Computed values

## Y2Co3Ge5 (Ibam)
r2SCAN results
site magnetic moment (max.): 0.93 μ_B
volume magnetization μ_0M: 0.06 T
magnitude of the spin polarisation P at the Fermi energy: 9 %
min(E_non-FM) − E_FM: 6 meV per magnetic atom

## Sr3Bi2O (Cmcm)
r2SCAN results
volume: 31.1 Å³ per atom

## Ga2Si4O11 (P-1)
r2SCAN+rVV10 results
modulus of rigidity: 35 GPa
Young's modulus (Y): 90 GPa

## Pr2Cu2Sn3 (Cmcm)
r2SCAN results
formation energy from the elements: -0.59 eV/atom

## K2SrCdSb2 (Pmc21)
r2SCAN results
formation energy from the elements: -0.79 eV/atom

## SrC4H4O6·H2O (P21)
r2SCAN+rVV10 results
modulus of rigidity: 18 GPa
Young's modulus (Y): 45 GPa

## AgZn2AlTe4 (I-42m)
HSE06+D3 results
calculated band gap: 2.21 eV

## Mn3Co4Al (I4/mmm)
r2SCAN results
modulus of rigidity: 125 GPa
Young's modulus (Y): 311 GPa

## Y2Te3 (Fddd)
Boltzmann equation in the hybrid HSE06 results
coherence fraction κ_C/κ_L at 300 K (HSE06, BTE): 6.82 %
ratio of maximum to minimum directional lattice thermal conductivity at 300 K from the Boltzmann transport equation with HSE06: 1.09
smallest principal value of the HSE06 BTE lattice thermal conductivity tensor at 300 K: 2.43 W/(m·K)
avg. phonon linewidth/frequency (300 K, BTE, HSE06): 1.15 %
κ_l,avg (HSE06, T = 300 K): 2.5 W/(m·K)

## Sc2Ti2N3 (C2/m)
phonons alone in r2SCAN, at 300 K results
electronic mean free path ℓ at T = 300 K from r²SCAN, with any spin–orbit coupling correction included: 5.7 nm
phonon-limited electrical resistivity at 300 K (r2SCAN, including any spin-orbit correction): 44.54 μΩ·cm

## RuPt7 (Fm-3m)
r2SCAN results
volume: 15.3 Å³ per atom

## Sc4NiIr2 (R-3m)
r2SCAN results
formation energy from the elements: -0.85 eV/atom

## BaCaPb (Pnma)
HSE06+D3 results
formation energy from the elements: -0.76 eV/atom

## Mg4ZnSe5 (R3m)
AMSET without the carriers' screening of phonons (r2SCAN's bands fitted to HSE06's, with spin-orbit coupling) results
AMSET electron drift mobility at T = 900 K: 34 cm² V⁻¹ s⁻¹
AMSET power factor at 900 K and optimal electron doping: 2.9 μW/(cm K²)
thermoelectric power from AMSET for 10¹⁹ electrons/cm³ at 900 K: -234 μV K⁻¹
zT_max (n-type, 900 K, assumed κ_lat): 0.22
electron mobility μ_e at 900 K along the second-highest-mobility axis (AMSET): 42 cm² V⁻¹ s⁻¹
polar optical phonon scattering rate of electrons in the pure crystal at 900 K: 204.8 per ps

## CaMgBi (I4/mmm)
r2SCAN+rVV10, for the best-conducting or the mean polarisation results
remark: above a zero of ε1 at 0.44 eV that is too damped to count
lowest plasmon energy for the most conductive or the average polarisation: 12.43 eV

## Cs2ZrSe3 (Cmcm)
DD-RSH-CAM with spin-orbit coupling results
calculated DD-RSH-CAM minimum direct gap minus fundamental gap: 0.00 eV

## GaPO4 (C2221)
B3LYP results
total magnetic moment per atom: 0.00 μ_B/atom

## Ca2Ru2Al (Immm), spin-orbit: if heavy
r2SCAN results
electrical resistivity due to phonon scattering at 300 K in the direction of highest conductivity (r²SCAN plus any spin-orbit coupling correction): 7.92 μΩ·cm
ratio of worst-direction to best-direction resistivity in r2SCAN, after any SOC correction: 9.90
electrical resistivity due to phonon scattering at 77 K in the Ziman approximation, using r2SCAN with any correction for spin-orbit interaction: 3.04 μΩ·cm
phonon-limited TCR at 300 K (r2SCAN, including any SOC correction): 0.356 % per K
τ_Drude (300 K, r2SCAN, SOC-corrected where applicable): 13.4 fs
plasma energy ħω_p calculated with r2SCAN, including any SOC shift: 4.69 eV

## tetragonal beta-Bi2O3
HSE06 results
calculated band gap: 2.86 eV
measured: band gap 2.58 eV (β, indirect)

## NbMoTe4 (P-6m2)
r2SCAN results
spectral width of the transparent region above the lowest plasmon frequency: 0.12 eV
width of the photon-energy interval showing hyperbolic behaviour: 0.03 eV
chroma C*: 4
color coordinate L*: 72
a* value: -3
b* (yellowness/blueness): 2

## beta-TaON
r2SCAN+D4 results
total magnetic moment per atom: 0.00 μ_B/atom

## DyAuIn (P-62m)
r2SCAN results
formation energy from the elements: -0.87 eV/atom

## Co2NbGa (Fm-3m), gap: HSE06
r2SCAN, with independent particles results
film thickness required to reach an optical density of 3 at 193 nm: 52 nm
real part of the film's complex refractive index at 193 nm: 1.51
film extinction coefficient at 193 nm: 2.10

## Mg11Mn2O13 (Immm)
Boltzmann equation in r2SCAN+U results
remark: without scattering by spins
mean phonon thermal conductivity κ_ph at 300 K calculated using r2SCAN with a Hubbard U correction: 18.7 W/(m·K)